Computed values

PtCuIr (F-43m) | PET-OMat-S (machine-learned potential) | Hill shear modulus: 26.39 GPa | Hill-averaged Young's modulus: 75.70 GPa | C<sub>11</sub>: 239.7 GPa | C<sub>12</sub>: 168.1 GPa | C<sub>44</sub>: 21.48 GPa | ν<sub>VRH</sub>: 0.434
Ti<sub>6</sub>TaVC<sub>4</sub> (Cm) | SevenNet-0 (machine-learned potential) | Hill shear modulus: 66.96 GPa | Hill-averaged Young's modulus: 172.3 GPa